Formula & Theory & Remark & Result \\
\hline
single adatom of Mo on Cu(111) with one quarter of its top-layer sites taken by Pt & r2SCAN+rVV10 & the added element's arrangement is assumed & nearest Pt neighbor distance at the minimum-energy binding site 2.59 Å; height h at the preferred adsorption site, above the top atom of the clean surface 2.10 Å; Bader charge at the most stable site 0.54 e; absolute Hirshfeld spin moment of the adatom at its most stable site 4.09 μ_B \\
a single Ru adatom on one layer of pseudomorphic Pt on Ir(111) & r2SCAN+rVV10 & the added element's arrangement is assumed & nearest Pt neighbor distance at the minimum-energy binding site 2.54 Å; height h at the preferred adsorption site, above the top atom of the clean surface 1.98 Å; Bader charge at the most stable site 0.50 e; absolute Hirshfeld spin moment of the adatom at its most stable site 2.90 μ_B; energy in the hcp hollow less that in the fcc hollow 0.046 eV \\